Simulation summary

At the r²SCAN+rVV10 level, Ga4BN4As in R3m (at 1 GPa) shows a lattice parameter along the a axis of 3.005 Å, a lattice parameter c of 47.60 Å, a density of 5.628 g/cm³, an average nearest-neighbour interatomic distance of 1.866 Å, a minimum first-shell distance around B of 1.499 Å and a maximum distance from B to its first-shell neighbors of 1.499 Å.